crystal; space group; system; functional; result
ordered Cd0.5Zn0.5Te; Cm; (11-1) face, outermost layer CdZnTe2, subsurface CdZnTe2; r2SCAN+rVV10; "γ_avg 0.35 J/m2; directionally averaged mean tensile surface stress f 0.3 N/m"
CrFe6Ge; P4/mmm; (001) face, outermost layer 2 Fe, subsurface CrFe and, on the other side, outermost layer FeGe, subsurface 2 Fe; r2SCAN; "γ_avg 2.03 J/m2; directionally averaged mean tensile surface stress f 2.2 N/m"
Ti3Mn2In; P4/mmm; (101) surface, ending in Ti over TiIn and, on the other side, ending in Mn over Mn; r2SCAN; "γ_avg 2.38 J/m2; directionally averaged mean tensile surface stress f 2.2 N/m"
MnFeB2; Amm2; (111) face, outermost layer B, subsurface Mn and, on the other side, outermost layer B, subsurface Fe; r2SCAN; "γ_avg 2.30 J/m2; directionally averaged mean tensile surface stress f 4.6 N/m"
Ba2Nb15O32; R-3; (10-11) face, outermost layer a half layer of O, subsurface Nb and, on the other side, outermost layer a half layer of O, subsurface NbO3; r2SCAN; "γ_avg 1.35 J/m2; directionally averaged mean tensile surface stress f -1.2 N/m"
CaMnF6; Fm-3m; (311) face, outermost layer F, subsurface a half layer of Ca and 2 F; r2SCAN+U; "γ_avg 0.40 J/m2; filled surface-state position with respect to the VB maximum 0.77 eV; unoccupied surface-state position below the conduction band edge 0.16 eV; directionally averaged mean tensile surface stress f 0.9 N/m"
Ag2InGaS4; I-4; (101) face, outermost layer Ag, subsurface S and, on the other side, outermost layer S, subsurface Ga; r2SCAN; "γ_avg 0.43 J/m2; directionally averaged mean tensile surface stress f 0.0 N/m"
Mo5Al22; Fdd2; (110) face, outermost layer Mo (out of MoAl), subsurface 2 Al (out of 5 Al), 2 Al (out of MoAl3), Mo (out of MoAl3), 3 Al, a half layer of Al and 2 Mo and, on the other side, outermost layer a half layer of Al, subsurface 3 Al (out of MoAl3), MoAl (out of MoAl3), Al, 3 Al (out of 5 Al), Al (out of MoAl) and MoAl; r2SCAN; "γ_avg 1.82 J/m2; directionally averaged mean tensile surface stress f 3.1 N/m"